Compound & Space group & Case & Method & Remark & Relative lowering of the 300 K lattice thermal conductivity [%] & 300 K thermal resistivity rise due to defects [m K/kW] \\
\hline
AlN (aluminum nitride) & - & Al-site Cr, 1 × 10^20 defects per cm^3, each with charge +1 and 2 unpaired electrons, no scattering by free carriers, mean over crystal directions & r²SCAN + T-matrix and Boltzmann transport & this method missed its lab check on dopants that give free carriers; the defect's scattering is probably a little low; leaves out scattering by the defect's spin or reorientation & 39 & 1.9 \\
β-gallium oxide & C2/m & Ga-site Si, 1 × 10²⁰ defects per cm³ on tetrahedral gallium sites, each of charge +1, excluding scattering by free electrons and holes, mean over crystal directions & HSE06 (partly with r²SCAN force constants) + T-matrix and Boltzmann transport & the same calculation in r2SCAN missed its lab check on dopants that give free carriers; the defect's scattering is probably a little low; probably a little high, from the phonon mesh & 11 & 7.3 \\